Relaxed structures from a DFT study of an ordered monolayer of the thiol C18H38S (R-SH → RS* + H*, R = octadecyl, H* on a surface anion) on bare tetragonal SrTiO3(001), SrO-ended

They can include metastable forms, forms that only their symmetry keeps from distorting, and reference structures, such as a clean host or a free molecule. Many lattices were held, and may come from another functional. Learned potentials proposed many of the starting structures, and made any amorphous part.

A slab (54 C, 114 H, 28 O, 3 S, 12 Sr and 8 Ti atoms), relaxed in rev-vdW-DF2 with the first 20 atoms held:
219
Lattice="5.5023 0 0 0 11.0046 0 0 0 54" pbc="T T F"
O 5.495 0.001 1
O 2.754 2.752 1
O 5.495 5.503 1
O 2.754 8.255 1
Sr 2.751 0.003 1.193
Sr 5.499 2.754 1.193
Sr 2.751 5.505 1.193
Sr 5.499 8.256 1.193
Ti 5.501 0.002 2.918
Ti 2.749 2.753 2.918
Ti 5.501 5.505 2.918
Ti 2.749 8.256 2.918
O 4.061 1.313 2.957
O 1.31 1.441 2.95
O 4.188 4.064 2.958
O 1.437 4.192 2.951
O 4.061 6.816 2.957
O 1.31 6.943 2.95
O 4.188 9.567 2.958
O 1.437 9.694 2.951
O 5.449 5.452 4.923
O 2.777 8.318 4.927
Sr 0.001 2.805 4.963
O 2.791 2.779 4.965
Sr 2.771 5.545 4.976
Sr 0.006 8.193 4.981
Sr 2.75 10.939 4.973
O 5.461 10.993 4.964
O 1.486 6.773 6.79
O 1.468 1.277 6.878
Ti 2.748 2.769 6.854
O 1.257 3.996 6.912
O 4.239 6.997 6.92
O 1.26 9.553 6.95
Ti 5.493 11.003 6.85
O 4.218 1.485 6.964
Ti 0.016 5.523 7.012
Ti 2.735 8.224 7.006
O 3.983 4.218 7.089
O 4.045 9.755 7.053
Sr 0.03 2.782 8.812
O 0.133 5.62 8.847
Sr 2.684 10.984 8.807
O 2.63 8.152 8.858
Sr 5.491 8.186 8.92
O 0.181 0.205 8.997
O 2.545 2.551 8.993
Sr 2.741 5.603 8.991
H 3.052 3.019 9.727
H 5.182 10.758 9.746
S 4.197 4.022 11.165
S 4.075 9.74 11.157
H 2.549 7.89 11.643
H 2.943 1.997 11.722
S 1.594 6.911 11.735
H 0.392 0.246 11.787
H 2.035 3.463 12.137
C 3.041 3.004 12.171
C 5.053 10.779 12.328
H 4.391 0.585 12.662
H 0.897 9.348 13.236
H 2.933 5.924 13.475
C 1.967 6.457 13.482
C 0.083 10.029 13.545
H 4.538 2.479 13.634
C 3.496 2.853 13.617
H 0.744 4.664 13.597
H 2.532 0.935 13.845
H 4.287 8.319 13.764
H 2.095 7.404 14.029
H 3.522 3.843 14.106
C 0.883 5.611 14.149
H 5.415 6.139 14.093
H 0.536 10.783 14.217
C 4.522 9.246 14.316
H 3.58 9.829 14.347
C 2.588 1.899 14.389
H 1.554 2.298 14.397
C 1.247 5.332 15.617
H 2.26 4.885 15.661
H 0.457 8.442 15.726
C 4.958 8.918 15.744
H 4.083 1.238 15.805
C 3.05 1.641 15.82
H 0.22 3.435 15.843
H 3.924 7.033 15.977
H 2.128 10.704 16.041
H 1.321 6.294 16.16
H 4.753 4.835 16.315
H 5.086 9.862 16.309
H 3.105 2.6 16.37
C 0.273 4.411 16.361
H 2.965 8.443 16.443
H 1.097 1.049 16.53
C 3.985 8.01 16.493
C 2.139 0.672 16.569
C 0.666 4.189 17.827
H 1.708 3.814 17.872
C 2.54 0.454 18.025
H 5.408 7.412 18.01
C 4.368 7.793 17.957
H 3.585 0.087 18.068
H 5.268 2.233 18.071
H 3.453 5.846 18.188
H 1.65 9.498 18.237
H 0.676 5.164 18.353
H 4.208 3.574 18.52
H 4.379 8.769 18.481
H 2.537 1.426 18.556
C 5.256 3.216 18.58
H 2.397 7.194 18.621
C 3.441 6.83 18.696
H 0.578 10.831 18.681
C 1.626 10.477 18.754
H 1.19 2.69 20.117
C 0.136 3.029 20.053
H 4.863 6.313 20.245
C 3.808 6.647 20.168
C 1.994 10.288 20.223
H 4.788 1.05 20.289
H 3.047 9.95 20.298
H 2.961 4.667 20.393
H 1.141 8.311 20.443
H 0.103 4.009 20.568
H 1.955 0.262 20.74
H 3.688 2.364 20.72
H 3.766 7.627 20.682
C 4.743 2.033 20.796
H 1.854 5.977 20.816
C 2.91 5.65 20.9
H 0.037 9.625 20.865
C 1.092 9.294 20.951
C 5.109 1.858 22.273
H 0.664 1.535 22.354
C 3.27 5.48 22.376
C 1.45 9.125 22.426
H 4.328 5.158 22.46
H 2.509 8.806 22.512
H 4.277 10.875 22.504
H 2.434 3.495 22.602
H 0.621 7.139 22.651
H 5.055 2.84 22.783
H 3.159 1.174 22.924
H 3.214 6.463 22.884
H 1.391 10.108 22.933
C 4.218 0.854 23.01
H 1.319 4.8 23.02
C 2.377 4.479 23.108
H 5.002 8.441 23.064
C 0.559 8.123 23.155
C 4.575 0.687 24.489
H 0.132 0.369 24.576
C 2.733 4.314 24.586
C 0.911 7.96 24.632
H 3.788 3.987 24.674
H 1.968 7.635 24.724
H 3.742 9.705 24.721
H 1.882 2.337 24.815
H 0.065 5.982 24.853
H 4.515 1.671 24.994
H 2.627 0.004 25.147
H 2.68 5.299 25.088
H 0.854 8.945 25.136
H 0.777 3.651 25.234
C 3.686 10.689 25.227
C 1.832 3.321 25.32
H 4.458 7.292 25.269
C 0.011 6.964 25.361
C 4.054 10.522 26.703
C 2.19 3.151 26.797
C 0.36 6.792 26.838
H 5.11 10.193 26.781
H 3.242 2.814 26.881
H 1.41 6.447 26.929
H 3.197 8.547 26.947
H 1.317 1.184 27.009
H 4.971 4.833 27.046
H 4.009 0.503 27.206
H 2.147 4.135 27.303
H 0.322 7.777 27.344
H 0.231 2.506 27.448
H 2.107 9.865 27.389
C 1.282 2.162 27.527
H 3.893 6.164 27.476
C 3.163 9.531 27.454
C 4.941 5.811 27.563
C 3.551 9.358 28.923
C 1.637 1.962 29.001
C 5.286 5.614 29.038
H 4.597 8.995 28.984
H 2.686 1.612 29.082
H 0.828 5.25 29.125
H 0.742 0.005 29.161
H 4.369 3.667 29.214
H 2.622 7.419 29.19
H 3.548 10.347 29.422
H 1.602 2.936 29.528
H 5.175 1.325 29.64
H 5.264 6.592 29.557
C 0.718 0.966 29.707
C 4.349 4.636 29.747
H 3.308 5.004 29.658
C 2.641 8.404 29.695
H 1.599 8.782 29.659
C 1.087 0.734 31.171
C 4.693 4.419 31.219
H 4.08 7.798 31.189
C 3.057 8.216 31.155
H 2.124 0.37 31.264
H 0.22 4.039 31.332
H 2.04 6.311 31.48
H 3.117 9.205 31.646
H 0.426 10.993 31.644
H 4.014 3.691 31.691
H 1.01 1.668 31.753
H 4.626 5.361 31.788
C 2.103 7.312 31.936
H 1.084 7.734 31.946
H 2.424 7.185 32.982

A slab (54 C, 114 H, 28 O, 3 S, 12 Sr and 8 Ti atoms), relaxed in rev-vdW-DF2 with the first 20 atoms held:
219
Lattice="5.5023 0 0 0 11.0046 0 0 0 54" pbc="T T F"
O 5.495 0.001 1
O 2.754 2.752 1
O 5.495 5.503 1
O 2.754 8.255 1
Sr 2.751 0.003 1.193
Sr 5.499 2.754 1.193
Sr 2.751 5.505 1.193
Sr 5.499 8.256 1.193
Ti 5.501 0.002 2.918
Ti 2.749 2.753 2.918
Ti 5.501 5.505 2.918
Ti 2.749 8.256 2.918
O 4.061 1.313 2.957
O 1.31 1.441 2.95
O 4.188 4.064 2.958
O 1.437 4.192 2.951
O 4.061 6.816 2.957
O 1.31 6.943 2.95
O 4.188 9.567 2.958
O 1.437 9.694 2.951
O 5.465 0.017 4.891
O 2.78 8.228 4.903
Sr 0.008 2.695 4.959
O 2.805 2.898 4.992
O 5.44 5.386 5.008
Sr 2.746 5.562 4.983
Sr 5.486 8.296 4.982
Sr 2.766 10.941 4.981
O 1.432 1.386 6.778
O 1.381 6.811 6.839
O 1.34 9.596 6.791
O 4.166 1.442 6.906
Ti 2.761 2.749 6.881
Ti 5.492 5.497 6.9
O 4.147 6.889 6.948
O 4.091 9.664 6.938
Ti 0.028 10.992 6.942
Ti 2.727 8.246 6.968
O 1.335 4.102 7.093
O 4.084 4.165 7.247
O 0.169 0.061 8.773
Sr 0.053 2.581 8.784
O 2.594 8.241 8.81
Sr 2.71 5.683 8.946
Sr 5.464 8.38 8.891
Sr 2.795 10.895 8.888
O 2.556 2.412 9.033
O 0.114 5.841 9.065
H 2.96 2.833 9.846
H 5.411 5.353 9.907
S 4.302 3.895 11.106
S 4.148 9.631 11.238
H 0.962 10.381 11.386
H 2.179 8.192 11.499
H 5.336 0.722 11.637
S 1.706 6.958 11.841
C 0.019 10.666 11.894
H 3.987 6.718 12.564
H 4.455 2.311 12.935
C 4.387 3.411 12.88
H 1.004 3.709 13.144
C 3.017 6.681 13.084
H 3.434 3.697 13.354
H 0.028 5.16 13.407
H 2.856 5.654 13.446
C 0.213 10.512 13.397
H 2.328 10.976 13.44
C 0.059 4.071 13.596
H 0.356 9.439 13.625
H 1.281 1.38 13.676
H 3.08 8.7 13.814
C 1.399 0.31 13.941
H 4.785 10.819 13.913
C 2.984 7.681 14.229
H 5.085 7.439 14.649
H 2.011 7.627 14.752
C 0.072 3.825 15.11
C 4.128 7.411 15.207
H 0.16 2.743 15.323
H 2.175 4.26 15.387
C 1.541 0.172 15.457
H 4.604 4.141 15.54
H 3.645 0.666 15.603
H 1.114 5.664 15.552
H 4.034 6.385 15.612
H 1.675 10.107 15.714
H 2.567 2.05 15.796
C 1.202 4.59 15.804
H 0.591 0.479 15.94
H 4.306 9.429 15.96
C 2.688 0.982 16.061
C 4.188 8.405 16.362
H 0.782 8.107 16.788
H 3.223 8.397 16.908
C 1.236 4.439 17.326
C 5.322 8.105 17.339
H 3.333 4.927 17.541
C 2.78 0.839 17.581
H 1.338 3.371 17.595
H 0.264 4.764 17.748
H 2.25 6.313 17.706
H 5.2 7.079 17.738
H 4.878 1.338 17.769
H 2.906 10.775 17.841
H 3.793 2.718 17.947
H 1.816 1.147 18.034
C 2.364 5.245 17.975
H 0.037 10.117 18.101
C 3.911 1.65 18.212
C 5.408 9.092 18.499
H 1.998 8.771 18.929
H 4.443 9.098 19.046
C 2.429 5.112 19.497
C 1.035 8.778 19.477
C 3.981 1.505 19.732
H 4.529 5.602 19.686
H 2.541 4.045 19.772
H 0.575 1.999 19.936
H 1.463 5.433 19.934
H 3.448 6.989 19.855
H 0.902 7.754 19.875
H 4.1 0.435 19.994
H 4.995 3.381 20.109
C 3.564 5.923 20.127
H 3.013 1.817 20.172
H 1.272 10.788 20.238
C 5.109 2.312 20.373
C 1.125 9.766 20.637
H 3.21 9.422 21.087
H 0.156 9.785 21.175
C 3.638 5.793 21.649
C 2.242 9.442 21.626
H 0.237 6.276 21.841
C 5.172 2.167 21.894
H 3.75 4.726 21.924
H 4.663 7.668 22.006
H 2.094 8.419 22.024
H 1.767 2.657 22.099
H 2.674 6.115 22.09
H 5.287 1.098 22.156
H 4.203 2.483 22.331
H 0.686 4.042 22.271
C 4.775 6.601 22.279
H 2.484 0.448 22.385
C 0.798 2.973 22.536
C 2.331 10.432 22.785
H 4.414 10.082 23.245
H 1.36 10.456 23.319
C 4.843 6.47 23.801
C 3.443 10.105 23.779
H 1.445 6.939 24.001
C 0.861 2.828 24.057
H 4.947 5.402 24.075
H 3.879 6.797 24.239
H 0.376 8.338 24.165
H 3.29 9.083 24.178
H 0.977 1.759 24.32
H 2.958 3.321 24.256
H 1.876 4.704 24.434
C 0.48 7.27 24.435
H 3.687 1.11 24.54
H 5.395 3.145 24.494
C 1.991 3.634 24.698
C 3.531 0.089 24.939
H 0.11 10.734 25.398
H 2.56 0.115 25.473
C 4.642 10.762 25.933
C 0.541 7.134 25.957
C 2.061 3.489 26.218
H 0.638 6.065 26.228
H 2.646 7.591 26.169
H 1.584 8.995 26.332
H 4.484 9.741 26.331
H 4.158 3.984 26.398
H 5.079 7.465 26.391
H 2.18 2.42 26.48
H 3.078 5.365 26.585
C 1.681 7.926 26.6
H 4.907 1.764 26.7
H 1.095 3.804 26.66
C 3.195 4.296 26.849
C 4.739 0.744 27.096
H 1.313 0.362 27.552
H 3.767 0.778 27.628
C 0.344 0.394 28.088
C 1.732 7.784 28.121
H 3.84 8.213 28.345
C 3.286 4.154 28.369
H 1.816 6.713 28.388
H 5.386 4.638 28.515
H 2.798 9.63 28.51
H 0.176 10.375 28.475
H 3.405 3.086 28.632
H 0.769 8.125 28.55
H 4.316 6.024 28.708
H 2.329 4.476 28.828
C 2.878 8.558 28.773
H 0.619 2.391 28.876
C 4.434 4.959 28.979
C 0.456 1.366 29.262
H 2.538 0.979 29.677
H 4.996 1.395 29.811
C 1.581 1.005 30.232
C 2.922 8.407 30.294
C 4.532 4.818 30.497
H 2.952 7.333 30.551
H 5.064 8.7 30.564
H 1.418 10.982 30.606
H 1.98 8.795 30.724
H 4.111 10.197 30.69
H 4.7 3.768 30.787
H 5.362 5.417 30.908
C 4.114 9.121 30.932
H 3.602 5.151 30.988
H 1.883 2.998 31.069
C 1.699 1.967 31.413
H 0.771 1.976 32.009
H 4.109 9.024 32.029
H 2.526 1.685 32.084

A slab (54 C, 114 H, 28 O, 3 S, 12 Sr and 8 Ti atoms), relaxed in rev-vdW-DF2 with the first 20 atoms held:
219
Lattice="5.5023 0 0 0 11.0046 0 0 0 54" pbc="T T F"
O 5.495 0.001 1
O 2.754 2.752 1
O 5.495 5.503 1
O 2.754 8.255 1
Sr 2.751 0.003 1.193
Sr 5.499 2.754 1.193
Sr 2.751 5.505 1.193
Sr 5.499 8.256 1.193
Ti 5.501 0.002 2.918
Ti 2.749 2.753 2.918
Ti 5.501 5.505 2.918
Ti 2.749 8.256 2.918
O 4.061 1.313 2.957
O 1.31 1.441 2.95
O 4.188 4.064 2.958
O 1.437 4.192 2.951
O 4.061 6.816 2.957
O 1.31 6.943 2.95
O 4.188 9.567 2.958
O 1.437 9.694 2.951
O 5.475 5.45 4.929
O 2.771 8.272 4.894
O 5.423 0.072 4.989
O 2.771 2.703 4.996
Sr 0.038 2.767 4.97
Sr 2.768 5.507 4.991
Sr 0 8.267 4.963
Sr 2.786 10.991 5.002
O 1.195 6.99 6.77
O 1.477 9.79 6.819
Ti 2.816 2.744 6.946
O 4.294 3.95 6.906
Ti 0.054 5.496 6.859
O 3.984 6.716 6.906
Ti 2.783 8.199 6.916
Ti 0.062 11.003 6.9
O 1.205 1.54 6.965
O 1.506 4.276 6.958
O 4.249 9.511 6.999
O 3.958 1.225 7.196
O 2.507 8.178 8.706
Sr 0.075 2.803 8.883
O 5.389 5.623 8.943
Sr 0.04 8.218 8.896
O 2.656 3.047 8.961
Sr 2.828 10.673 9.016
O 0.3 10.812 9.035
Sr 2.843 5.691 9.187
H 3.051 2.547 9.751
H 0.3 5.246 9.822
H 5.326 0.136 9.857
S 4.113 1.412 11.126
S 3.583 8.279 11.102
S 1.173 4.293 11.309
H 1.677 1.301 11.365
H 2.458 10.693 11.648
C 2.533 0.781 11.836
H 4.467 4.932 12.128
C 5.471 4.865 12.585
H 0.259 5.879 12.905
C 3.919 8.366 12.905
H 4.895 7.907 13.14
H 3.981 9.429 13.198
C 2.463 1.005 13.342
H 1.826 8.046 13.264
H 5.23 2.89 13.405
H 2.804 6.584 13.38
H 0.33 0.665 13.495
H 2.415 2.091 13.541
C 2.789 7.657 13.65
H 1.312 10.215 13.7
H 3.396 0.633 13.803
C 5.418 3.912 13.779
C 1.262 0.287 13.956
H 0.905 3.895 14.277
H 3.352 4.315 14.269
C 4.33 4.293 14.79
H 4.507 5.321 15.162
C 2.814 7.812 15.17
H 0.705 7.394 15.381
H 2.756 8.885 15.439
C 1.198 0.44 15.473
H 4.101 2.3 15.601
H 1.743 5.977 15.565
H 3.778 7.448 15.576
H 4.591 0.005 15.672
H 1.108 1.512 15.734
C 1.661 7.05 15.825
H 0.135 9.595 15.826
H 2.155 0.097 15.915
C 4.248 3.33 15.979
C 0.049 10.664 16.103
H 2.163 3.679 16.439
H 5.221 3.324 16.511
C 3.134 3.664 16.974
C 1.59 7.198 17.343
H 3.284 4.689 17.365
H 4.99 6.717 17.514
H 1.48 8.268 17.608
C 5.495 10.793 17.623
H 0.564 5.328 17.697
H 2.911 1.656 17.751
H 2.551 6.875 17.79
H 3.389 10.342 17.822
H 5.4 0.856 17.898
C 0.448 6.396 17.965
H 4.443 8.934 17.971
C 3.046 2.682 18.145
H 0.955 10.452 18.054
C 4.352 10.001 18.252
H 0.953 3.001 18.59
H 4.012 2.675 18.688
C 1.919 2.994 19.133
H 2.053 4.019 19.531
C 0.361 6.531 19.484
H 3.767 6.023 19.649
H 4.86 4.646 19.834
H 0.236 7.598 19.754
C 4.295 10.125 19.773
H 1.701 0.981 19.899
H 1.324 6.22 19.935
H 2.189 9.67 19.968
H 4.199 0.188 20.051
C 4.73 5.713 20.101
H 3.245 8.264 20.116
H 5.257 9.784 20.203
C 1.834 2.005 20.297
C 3.152 9.33 20.399
H 5.243 2.315 20.745
H 2.801 1.999 20.84
C 0.708 2.312 21.286
C 4.642 5.849 21.62
H 0.838 3.337 21.684
H 2.545 5.344 21.791
H 4.518 6.916 21.889
C 3.091 9.45 21.92
H 3.636 3.965 21.973
H 0.494 0.299 22.054
H 0.103 5.538 22.071
H 0.986 8.991 22.112
C 3.51 5.032 22.24
H 2.993 10.517 22.2
H 2.044 7.587 22.261
H 4.054 9.111 22.351
C 0.627 1.324 22.451
C 1.948 8.653 22.545
H 4.037 1.639 22.899
H 1.594 1.319 22.992
C 5.004 1.632 23.44
H 5.136 2.657 23.839
C 3.427 5.17 23.759
H 1.331 4.666 23.944
H 3.303 6.237 24.026
H 2.423 3.287 24.121
C 1.886 8.773 24.066
H 4.393 4.861 24.206
H 4.788 10.623 24.206
H 5.284 8.312 24.258
H 1.787 9.839 24.346
C 2.298 4.354 24.387
H 0.84 6.908 24.408
H 2.849 8.434 24.498
C 4.92 0.643 24.604
C 0.744 7.975 24.691
H 2.826 0.959 25.044
H 0.383 0.637 25.148
C 3.792 0.953 25.588
C 2.226 4.494 25.907
H 3.924 1.978 25.986
H 0.127 4.007 26.1
H 2.113 5.563 26.173
C 0.681 8.096 26.212
H 1.208 2.62 26.278
H 3.191 4.177 26.349
H 4.079 7.633 26.398
H 3.566 9.947 26.361
C 1.093 3.689 26.542
H 0.583 9.163 26.49
H 5.139 6.232 26.562
H 1.644 7.758 26.645
C 5.039 7.3 26.838
C 3.703 10.972 26.754
H 1.611 0.292 27.187
H 4.668 10.965 27.299
C 2.575 0.291 27.734
H 2.709 1.322 28.116
C 1.024 3.833 28.062
H 4.425 3.364 28.261
H 0.919 4.903 28.326
H 5.493 1.968 28.433
C 4.968 7.432 28.359
H 1.988 3.51 28.502
H 2.864 6.976 28.541
H 2.345 9.298 28.54
H 4.867 8.501 28.628
C 5.389 3.037 28.699
H 3.919 5.574 28.711
H 0.425 7.097 28.803
C 2.477 10.331 28.915
C 3.82 6.641 28.986
H 0.381 10.651 29.31
H 3.434 10.333 29.474
C 1.334 10.673 29.871
H 1.457 0.709 30.221
C 5.325 3.18 30.22
H 3.199 2.762 30.458
H 5.238 4.25 30.48
C 3.755 6.784 30.505
H 4.239 1.328 30.614
H 0.779 2.839 30.657
C 4.167 2.404 30.846
H 3.608 7.836 30.796
H 1.096 8.692 30.757
H 2.928 6.196 30.936
H 4.692 6.44 30.975
C 1.238 9.738 31.075
H 2.158 9.78 31.682
H 0.393 10.007 31.729
H 4.147 2.511 31.942

A slab (18 C, 38 H, 14 O, 1 S, 6 Sr and 4 Ti atoms), relaxed in rev-vdW-DF2 with the first 10 atoms held:
81
Lattice="5.5023 0 0 0 5.5023 0 0 0 54" pbc="T T F"
O 5.495 0.001 1
O 2.754 2.752 1
Sr 2.751 0.003 1.193
Sr 5.499 2.754 1.193
Ti 5.501 0.002 2.918
Ti 2.749 2.753 2.918
O 4.061 1.313 2.957
O 1.31 1.441 2.95
O 4.188 4.064 2.957
O 1.437 4.192 2.951
O 0.042 0.04 4.933
Sr 2.74 0.013 4.969
O 2.707 2.693 4.954
Sr 5.499 2.758 4.97
Ti 2.763 2.771 6.846
O 4.015 4.21 6.815
O 1.297 4.021 6.923
Ti 0.006 0.003 7.012
O 4.213 1.484 6.952
O 1.489 1.306 7.083
Sr 5.49 2.77 8.846
O 5.388 5.355 8.839
Sr 2.797 5.496 8.865
O 2.957 2.983 9.01
H 2.502 2.504 9.781
S 1.373 1.41 11.12
H 0.373 4.152 11.833
H 2.666 3.23 12.15
C 1.785 2.628 12.438
C 0.589 3.534 12.727
H 5.202 2.9 12.902
H 4.908 0.485 13.283
H 2.064 2.059 13.341
H 1.696 5.097 13.731
C 0.803 4.468 13.918
C 5.099 5.371 14.183
H 4.196 4.744 14.326
H 3.95 2.359 14.783
H 1.022 3.868 14.823
H 0.701 1.378 15.274
C 5.284 0.772 15.403
C 4.101 1.705 15.664
H 3.174 1.105 15.759
H 5.459 0.144 16.299
H 2.989 4.193 16.278
H 5.21 3.157 16.824
C 4.273 2.571 16.912
H 2.163 2.946 17.22
C 3.105 3.527 17.154
H 2.001 0.511 17.772
H 4.404 1.918 17.796
C 3.263 4.376 18.416
H 4.209 4.95 18.355
C 2.101 5.342 18.647
H 1.153 4.769 18.699
H 0.996 2.325 19.275
H 3.368 3.71 19.296
C 2.252 0.681 19.914
H 3.2 1.253 19.862
C 1.092 1.649 20.147
H 0.143 1.079 20.194
H 2.351 0.01 20.79
H 5.487 4.127 20.794
C 1.245 2.481 21.421
H 2.193 3.053 21.371
H 4.641 2.879 21.717
C 0.087 3.449 21.665
H 4.488 0.425 22.32
H 1.345 1.803 22.29
C 0.25 4.281 22.937
H 1.197 4.853 22.88
H 3.646 4.677 23.245
C 4.594 5.247 23.188
H 0.357 3.604 23.807
H 3.46 2.221 23.859
H 0.2 1.149 24.399
C 4.76 0.575 24.462
C 3.592 1.53 24.708
H 2.647 0.974 24.831
H 4.874 5.396 25.326
H 3.744 2.138 25.614

A slab (18 C, 38 H, 14 O, 1 S, 6 Sr and 4 Ti atoms), relaxed in rev-vdW-DF2 with the first 10 atoms held:
81
Lattice="5.5023 0 0 0 5.5023 0 0 0 54" pbc="T T F"
O 5.495 0.001 1
O 2.754 2.752 1
Sr 2.751 0.003 1.193
Sr 5.499 2.754 1.193
Ti 5.501 0.002 2.918
Ti 2.749 2.753 2.918
O 4.061 1.313 2.957
O 1.31 1.441 2.95
O 4.188 4.064 2.957
O 1.437 4.192 2.951
O 2.719 2.705 4.933
O 0.05 0.047 4.957
Sr 2.736 0.012 4.967
Sr 5.49 2.751 4.972
O 4.014 4.267 6.82
Ti 5.493 5.482 6.849
O 1.231 4 6.93
O 4.268 1.484 6.956
Ti 2.752 2.747 7.013
O 1.48 1.226 7.075
O 2.859 2.889 8.841
Sr 5.49 2.74 8.868
Sr 2.787 5.461 8.872
O 5.306 5.278 9.003
H 0.245 0.213 9.806
S 1.392 1.327 11.149
H 5.406 4.18 11.716
H 4.328 5.431 12.402
C 0.946 0.35 12.639
C 5.274 4.879 12.567
H 1.853 5.289 12.91
H 4.07 2.375 13.136
H 0.765 1.073 13.449
C 5.224 4.064 13.864
C 4.071 3.073 13.997
H 0.676 3.508 13.95
H 3.102 3.607 13.95
H 3.003 0.582 14.67
H 5.202 4.76 14.726
H 5.128 1.75 15.345
C 4.159 2.289 15.31
C 3.025 1.289 15.519
H 2.055 1.826 15.493
H 1.957 4.313 16.148
H 4.183 3.002 16.158
C 3.13 0.5 16.824
H 4.097 5.461 16.847
H 1.022 0.046 17
C 1.988 5.003 17.013
H 0.899 2.515 17.622
H 3.155 1.2 17.681
H 3.052 3.639 18.313
C 2.09 4.19 18.304
C 0.941 3.199 18.492
H 5.482 3.75 18.489
H 5.346 0.711 19.107
H 2.128 4.878 19.171
H 2.01 1.824 19.775
C 1.051 2.38 19.778
C 5.403 1.393 19.978
H 4.443 1.947 19.99
H 1.102 3.065 20.646
H 4.299 4.414 20.613
H 0.983 0.01 21.241
C 0.027 0.571 21.261
H 3.421 0.153 21.513
C 4.377 5.094 21.483
H 0.097 1.257 22.128
H 3.262 2.623 22.123
H 5.468 3.696 22.722
C 4.519 4.267 22.761
C 3.358 3.299 22.994
H 2.41 3.869 23.042
H 2.213 0.819 23.646
H 4.61 4.947 23.632
H 4.45 1.887 24.213
C 3.507 2.464 24.267
C 2.335 1.51 24.497
H 1.389 2.067 24.608
H 3.613 3.142 25.135
H 2.475 0.902 25.405

A slab (18 C, 38 H, 14 O, 1 S, 6 Sr and 4 Ti atoms), relaxed in rev-vdW-DF2 with the first 10 atoms held:
81
Lattice="5.5023 0 0 0 5.5023 0 0 0 54" pbc="T T F"
O 5.495 0.001 1
O 2.754 2.752 1
Sr 2.751 0.003 1.193
Sr 5.499 2.754 1.193
Ti 5.501 0.002 2.918
Ti 2.749 2.753 2.918
O 4.061 1.313 2.957
O 1.31 1.441 2.95
O 4.188 4.064 2.957
O 1.437 4.192 2.951
O 2.792 2.717 4.932
O 5.456 0.055 4.953
Sr 5.492 2.741 4.967
Sr 2.75 5.499 4.971
O 1.27 4.053 6.812
Ti 0.016 5.496 6.845
O 1.459 1.272 6.935
O 4.052 4.231 6.942
Ti 2.752 2.757 7.011
O 4.235 1.444 7.078
O 2.617 2.876 8.84
Sr 0.034 2.783 8.853
Sr 2.746 5.492 8.855
O 0.219 5.293 8.999
H 5.249 0.28 9.755
S 4.169 1.364 11.125
H 0.003 4.975 11.945
C 5.198 0.451 12.361
H 0.611 1.041 12.533
H 2.666 4.867 12.811
H 3.836 3.68 13.412
C 3.371 4.661 13.638
C 4.45 0.24 13.674
H 3.998 1.202 13.978
H 0.88 3.495 14.236
H 5.186 5.486 14.46
H 2.121 2.485 14.986
C 2.607 4.597 14.96
H 2.08 0.058 15.113
C 1.597 3.456 15.08
H 4.609 2.399 15.747
H 3.33 4.52 15.796
C 0.839 3.506 16.407
H 0.336 1.405 16.534
H 0.32 4.482 16.49
C 5.323 2.385 16.591
H 2.842 1.33 17.222
H 1.566 3.485 17.242
C 4.548 2.473 17.905
H 4.02 3.447 17.951
H 4.065 0.37 18.061
C 3.535 1.343 18.086
H 1.034 0.285 18.701
H 5.257 2.475 18.756
C 2.73 1.448 19.38
H 2.194 2.418 19.398
C 1.723 0.313 19.568
H 2.259 4.845 19.559
H 3.423 1.471 20.244
H 4.732 4.747 20.196
C 0.914 0.433 20.859
H 0.372 1.399 20.862
H 0.462 3.832 21.07
C 5.419 4.796 21.064
H 1.607 0.474 21.722
H 2.959 3.687 21.673
H 4.035 0.37 22.334
C 4.6 4.919 22.35
H 4.201 2.807 22.569
C 3.629 3.756 22.551
H 1.154 2.636 23.097
H 5.284 4.987 23.218
C 2.784 3.853 23.822
H 2.211 4.8 23.813
H 2.394 1.734 23.97
C 1.817 2.678 23.98
H 3.449 3.905 24.706
H 0.269 1.905 25.318
C 0.975 2.749 25.252
H 0.387 3.681 25.286
H 1.613 2.726 26.151
